First-principles data

| formula | space group | case | functional | remark | result |
|---|---|---|---|---|---|
| pyrite-type tin(IV) oxide | Pa-3, cubic | hole carriers | PBEsol on HSE06 bands | At their thermal speed the carriers would travel less than 0.5 nm between collisions, so transport in bands, which the calculation assumes, doesn't hold | drift mobility at 300 K 2.6 cm2/V·s; density-of-states-weighted mobility at 300 K 130 cm2/V·s; D(300 K) 0.067 cm²/s; τm(300 K) 3.6 fs; acoustic-phonon resistivity share ρac/ρ to the nearest 5% 10; transport effective mass at 300 K 2.5 mₑ |
| cubic magnesium cadmium telluride (MgCd7Te8) | F-43m, cubic | hole carriers | PBEsol on HSE06 bands + SOC | - | drift mobility at 300 K 91 cm2/V·s; density-of-states-weighted mobility at 300 K 72 cm2/V·s; D(300 K) 2.4 cm²/s; τm(300 K) 29 fs; acoustic-phonon resistivity share ρac/ρ to the nearest 5% 5; transport effective mass at 300 K 0.57 mₑ |
| monoclinic zirconium triselenide (ZrSe3) | P21/m, monoclinic | conduction-band electrons | PBEsol on HSE06 bands | Along at least one direction, the mobility isn't converged | drift mobility at 300 K 52 cm2/V·s; density-of-states-weighted mobility at 300 K 56 cm2/V·s; D(300 K) 1.3 cm²/s; τm(300 K) 12 fs; transport effective mass at 300 K 0.40 mₑ; multivalley density of states effective mass (300 K) 1.0 mₑ |
| tetragonal germanium disulphide (GeS2) | I-42d, tetragonal | conduction-band electrons | PBEsol on HSE06 bands + SOC | - | drift mobility at 300 K 15 cm2/V·s; density-of-states-weighted mobility at 300 K 47 cm2/V·s; D(300 K) 0.39 cm²/s; τm(300 K) 8.8 fs; acoustic-phonon resistivity share ρac/ρ to the nearest 5% 0.00; transport effective mass at 300 K 1.1 mₑ |
| rhombohedral gallium monosulfide (GaS) | R-3m, rhombohedral | conduction-band electrons | PBEsol on HSE06 bands | Along at least one direction, the mobility isn't converged | drift mobility at 300 K 110 cm2/V·s; density-of-states-weighted mobility at 300 K 180 cm2/V·s; D(300 K) 2.8 cm²/s; τm(300 K) 31 fs; transport effective mass at 300 K 0.52 mₑ; multivalley density of states effective mass (300 K) 1.4 mₑ |
| cubic zinc telluride (ZnTe) | F-43m, cubic | conduction-band electrons | PBEsol on HSE06 bands + SOC | - | drift mobility at 300 K 1300 cm2/V·s; density-of-states-weighted mobility at 300 K 54 cm2/V·s; D(300 K) 34 cm²/s; τm(300 K) 95 fs; acoustic-phonon resistivity share ρac/ρ to the nearest 5% 5; transport effective mass at 300 K 0.13 mₑ |
| cinnabar-type mercury monoxide | - | conduction-band electrons | PBEsol on HSE06 bands + SOC | - | drift mobility along the a axis at 300 K 8.7 cm2/V·s; drift mobility μc along c at T = 300 K 27 cm2/V·s |
| hexagonal lanthanum sesquioxide | P-3m1, trigonal | conduction-band electrons | PBEsol on HSE06 bands | The power factor isn't converged with the carriers' mesh of wavevectors | drift mobility along the a axis at 300 K 13 cm2/V·s; drift mobility μc along c at T = 300 K 15 cm2/V·s |
| hexagonal BaCF2O3Zn | P63/m, hexagonal | conduction-band electrons | PBEsol on HSE06 bands | - | drift mobility along the a axis at 300 K 23 cm2/V·s; drift mobility μc along c at T = 300 K 22 cm2/V·s |
| ilmenite-type zinc metatitanate | R-3, rhombohedral | hole carriers | PBEsol on HSE06 bands | Along at least one direction, the mobility isn't converged; The power factor isn't converged with the carriers' mesh of wavevectors | drift mobility at 300 K 12 cm2/V·s; density-of-states-weighted mobility at 300 K 170 cm2/V·s; D(300 K) 0.31 cm²/s; τm(300 K) 11 fs; transport effective mass at 300 K 1.7 mₑ; multivalley density of states effective mass (300 K) 5.8 mₑ |
| tetragonal bismuth oxyselenide (Bi2O2Se) | I4/mmm, tetragonal | hole carriers | PBEsol on HSE06 bands + SOC | The mobility isn't shown to be converged with the carriers' mesh of wavevectors; Its two meshes differ by a factor of 1.5 or more, so the mobility and what follows from it may be far off; The power factor isn't converged with the carriers' mesh of wavevectors | drift mobility at 300 K 22 cm2/V·s; density-of-states-weighted mobility at 300 K 170 cm2/V·s; D(300 K) 0.57 cm²/s; τm(300 K) 15 fs; transport effective mass at 300 K 1.2 mₑ; multivalley density of states effective mass (300 K) 4.0 mₑ |
| tetragonal strontium tungsten oxide | - | conduction-band electrons | PBEsol on HSE06 bands + SOC | The conductivity mass isn't shown to be converged with the carriers' mesh of wavevectors; Along at least one direction, the mobility isn't converged; The power factor isn't converged with the carriers' mesh of wavevectors; At their thermal speed the carriers would travel less than 0.5 nm between collisions, so transport in bands, which the calculation assumes, doesn't hold | drift mobility at 300 K 2.4 cm2/V·s; density-of-states-weighted mobility at 300 K 17 cm2/V·s; D(300 K) 0.062 cm²/s; τm(300 K) 4.6 fs; transport effective mass at 300 K 3.4 mₑ; multivalley density of states effective mass (300 K) 3.7 mₑ |
| cristobalite-like GeSe2 | I-42d | electrons | PBEsol on HSE06 bands + SOC | - | drift mobility along the a axis at 300 K 31 cm2/V·s; drift mobility μc along c at T = 300 K 41 cm2/V·s |
| ferroelectric LiNbO3 | R3c | electrons | PBEsol on HSE06 bands + SOC | Along at least one direction, the mobility isn't converged; The power factor isn't converged with the carriers' mesh of wavevectors | drift mobility along the a axis at 300 K 7.0 cm2/V·s; drift mobility μc along c at T = 300 K 10 cm2/V·s |
| cubic indium aluminum phosphide (In7AlP8) | F-43m, cubic | hole carriers | PBEsol on HSE06 bands + SOC | - | drift mobility at 300 K 150 cm2/V·s; density-of-states-weighted mobility at 300 K 160 cm2/V·s; D(300 K) 3.9 cm²/s; τm(300 K) 54 fs; acoustic-phonon resistivity share ρac/ρ to the nearest 5% 20; transport effective mass at 300 K 0.63 mₑ |
| tetragonal Mg4SeTe3 | P-4m2, tetragonal | hole carriers | PBEsol on HSE06 bands + SOC | - | drift mobility along the a axis at 300 K 41 cm2/V·s; drift mobility μc along c at T = 300 K 17 cm2/V·s |
| orthorhombic aluminium tetraoxycarbide (Al4CO4) | Cmc21, orthorhombic | conduction-band electrons | PBEsol on HSE06 bands | - | drift mobility along the a axis at 300 K 250 cm2/V·s; drift mobility along the b axis at 300 K 230 cm2/V·s; drift mobility μc along c at T = 300 K 210 cm2/V·s |
| hexagonal gallium monophosphide | - | conduction-band electrons | PBEsol on HSE06 bands | The mobility isn't shown to be converged with the carriers' mesh of wavevectors; Its two meshes differ by a factor of 1.5 or more, so the mobility and what follows from it may be far off | drift mobility along the a axis at 300 K 320 cm2/V·s; drift mobility μc along c at T = 300 K 150 cm2/V·s |
| tetragonal platinous sulfide | - | hole carriers | PBEsol on HSE06 bands + SOC | Along at least one direction, the mobility isn't converged | drift mobility along the a axis at 300 K 440 cm2/V·s; drift mobility μc along c at T = 300 K 300 cm2/V·s |
| alpha-stannous selenide | - | conduction-band electrons | PBEsol on HSE06 bands + SOC | - | drift mobility along the a axis at 300 K 220 cm2/V·s; drift mobility along the b axis at 300 K 450 cm2/V·s; drift mobility μc along c at T = 300 K 410 cm2/V·s |
| α-GeSe | Pnma | electrons | PBEsol on HSE06 bands + SOC | Along at least one direction, the mobility isn't converged | drift mobility along the a axis at 300 K 63 cm2/V·s; drift mobility along the b axis at 300 K 68 cm2/V·s; drift mobility μc along c at T = 300 K 50 cm2/V·s |
| CuAu-ordered AsGa2P | - | conduction-band electrons | PBEsol on HSE06 bands | - | drift mobility along the a axis at 300 K 390 cm2/V·s; drift mobility μc along c at T = 300 K 690 cm2/V·s |
| zinc-blende BeS | F-43m | electrons | PBEsol on HSE06 bands | - | drift mobility at 300 K 580 cm2/V·s; density-of-states-weighted mobility at 300 K 430 cm2/V·s; D(300 K) 15 cm²/s; τm(300 K) 120 fs; acoustic-phonon resistivity share ρac/ρ to the nearest 5% 20; transport effective mass at 300 K 0.37 mₑ |
| tetragonal SeTeZn2 | P-4m2, tetragonal | hole carriers | PBEsol on HSE06 bands + SOC | - | drift mobility at 300 K 170 cm2/V·s; density-of-states-weighted mobility at 300 K 39 cm2/V·s; D(300 K) 4.4 cm²/s; τm(300 K) 44 fs; acoustic-phonon resistivity share ρac/ρ to the nearest 5% 5; transport effective mass at 300 K 0.46 mₑ |
| orthorhombic indium gallium nitride (InGaN2) | Pmc21, orthorhombic | conduction-band electrons | PBEsol on HSE06 bands | - | drift mobility along the a axis at 300 K 2900 cm2/V·s; drift mobility along the b axis at 300 K 2700 cm2/V·s; drift mobility μc along c at T = 300 K 2200 cm2/V·s |
| wurtzite magnesium telluride | - | hole carriers | PBEsol on HSE06 bands + SOC | - | drift mobility along the a axis at 300 K 28 cm2/V·s; drift mobility μc along c at T = 300 K 31 cm2/V·s |
| rhombohedral Sb2Se2Te | R3m, rhombohedral | hole carriers | PBEsol on HSE06 bands + SOC | The mobility isn't shown to be converged with the carriers' mesh of wavevectors; Its two meshes differ by a factor of 1.5 or more, so the mobility and what follows from it may be far off; The power factor isn't converged with the carriers' mesh of wavevectors | drift mobility along the a axis at 300 K 500 cm2/V·s; drift mobility μc along c at T = 300 K 340 cm2/V·s |
| cinnabar (mercury(II) sulfide) | P3221, trigonal | conduction-band electrons | PBEsol on HSE06 bands + SOC | - | drift mobility along the a axis at 300 K 38 cm2/V·s; drift mobility μc along c at T = 300 K 64 cm2/V·s |
| chalcopyrite copper thiogallate | - | hole carriers | PBEsol on HSE06 bands + SOC | - | drift mobility along the a axis at 300 K 79 cm2/V·s; drift mobility μc along c at T = 300 K 130 cm2/V·s |
| 1T-HfS2 | P-3m1 | holes | PBEsol on HSE06 bands + SOC | The mobility isn't shown to be converged with the carriers' mesh of wavevectors; The power factor isn't converged with the carriers' mesh of wavevectors | drift mobility at 300 K 20 cm2/V·s; density-of-states-weighted mobility at 300 K 93 cm2/V·s; D(300 K) 0.52 cm²/s; τm(300 K) 9.3 fs; transport effective mass at 300 K 0.82 mₑ; multivalley density of states effective mass (300 K) 2.8 mₑ |
| chalcopyrite magnesium silicon diphosphide | - | conduction-band electrons | PBEsol on HSE06 bands | - | drift mobility along the a axis at 300 K 540 cm2/V·s; drift mobility μc along c at T = 300 K 450 cm2/V·s |
| Ga3AlN4 | Cm | holes | PBEsol on HSE06 bands + SOC | - | drift mobility at 300 K 51 cm2/V·s; density-of-states-weighted mobility at 300 K 150 cm2/V·s; D(300 K) 1.3 cm²/s; τm(300 K) 50 fs; acoustic-phonon resistivity share ρac/ρ to the nearest 5% 30; transport effective mass at 300 K 1.7 mₑ |